Simulation summary

When YBiTe3 [R3m] is calculated with r2SCAN+rVV10, the mean onsite force constant of the yttrium atoms is 103 N/m, the mean onsite force constant of the bismuth atoms is 80 N/m and the mean onsite force constant of the tellurium atoms is 77 N/m.